We ran PET-OMat-S (machine-learned potential) on Ge6Si3C (I-4m2) and found that its formation energy per atom is 0.24 eV per atom. We ran GGA-PBEsol on tetragonal Zr2HgSn (P4/mmm, no. 123) and found that its formation energy per atom is -0.41 eV per atom. We ran MS-PBEl on trigonal Cu2FeAlO4 (P-3m1, no. 164) (remark: doubtful: it includes the strain energy of another functional's geometry) and found that its formation energy per atom is -1.40 eV per atom. When Mg2ZnAs2 (Ibam) is calculated with GGA-PBEsol, the formation energy per atom is -0.41 eV per atom.